Within PBEsol, the (001) surface of Fe3Si4 (C2/m) (13.3 Å film) is found to have a work function of 4.35 eV.